Calculated properties

formula & space group & case & theory & result \\
\hline
cubic Cd$_3$NaO$_4$ & Pm$\bar{3}$m, cubic & - & r2SCAN meta-GGA & bulk modulus K 125 GPa \\
Rb2TeO3 & C2/m & - & HSE06 hybrid DFT & theoretical minimum vertical gap between the valence and conduction bands 4.97 eV; theoretical SOC-corrected band gap 4.83 eV; crystallographic density D$_x$ 3.98 g cm⁻³; ΔE vs. competing phases 10 meV atom⁻¹ \\
cubic Ca$_2$O$_7$Sb$_2$ & Fd$\bar{3}$m, cubic & - & HSE06 hybrid DFT & κ$_{ph}$ at 300 K along the most thermally conductive direction, from the BTE at the HSE06 level 11.04 W/(m K) \\
hexagonal InO$_3$Sc & P6$_3$cm, hexagonal & temperature: 300 & Boltzmann equation in PBEsol & directionally averaged lattice thermal conductivity κ$_l$ at 300 K from the phonon BTE with PBEsol force constants 2.26 W/(m K); lattice thermal conductivity along the least conductive direction at 300 K (BTE, PBEsol) 1.85 W/(m K); lattice thermal conductivity anisotropy κ$_{max}$/κ$_{min}$ at 300 K (PBEsol, BTE) 1.66; average phonon linewidth-to-frequency ratio at 300 K from the Boltzmann transport equation with PBEsol 5.85 %; κ$_C$/(κ$_P$ + κ$_C$) at T = 300 K (PBEsol phonon BTE) 29.69 % \\
tetragonal In$_2$S$_4$Te & I4/m, tetragonal & - & HSEsol & theoretical minimum vertical gap between the valence and conduction bands 2.68 eV; crystallographic density D$_x$ 4.51 g cm⁻³; ΔE vs. competing phases 50 meV atom⁻¹ \\
Sm2RhCu & P21/m & - & r2SCAN meta-GGA & bulk modulus K 78 GPa \\
BaZn2O3 & Immm & (011) surface & GGA-PBEsol & specific surface energy 0.73 J m-2 \\
rhombohedral InScTe$_3$ & R3m, rhombohedral & - & HSE06 hybrid DFT & theoretical minimum vertical gap between the valence and conduction bands 1.41 eV \\